First-principles data

Formula & Symmetry & System & Functional & Remark & Result & observed \\
\hline
BaO & P4/nmm & at the lattice parameters of PbO & optB88-vdW & - & mean electron effective mass 0.38 m_e & unstrained BaO (phase not stated): electron mass = 0.86 m_e (500 to 700 K, polaron, Hall mobility) \\
CdZnSn2O6 & R3 & +3.6% shear strain between [0001] and [11-20] & DFT-LDA & doubtful & hole mass (harmonic mean over directions) 2.265 m_e & - \\
LiCaGa & P-6m2 & - & PET-OMat-S (machine-learned potential) & - & volume 23.5 Å³/atom & - \\
Mn2Zn2Ga2O7 & P63/mmc & - & PBE+U & - & lattice constant a 3.292 Å; lattice constant c 33.94 Å & - \\
CoPtTe2 & P-3m1 & - & r2SCAN meta-GGA & - & density of states within about 0.2 eV of the Fermi level 0.708 states/eV per atom; mean Fermi velocity 4.259 10⁵ m/s & - \\
BaCaZr2O6 & Pm & - & HSE06@PBE & - & calculated band gap 5.03 eV & - \\
Hf2NbMoSi4 & Pmmm & - & DFT (PBE) & - & formation energy -0.28 eV/atom & - \\
MgHgCl4 & P-4m2 & - & r²SCAN+D3(BJ) & doubtful: it includes the strain energy of another functional's geometry & formation energy -1.45 eV/atom & - \\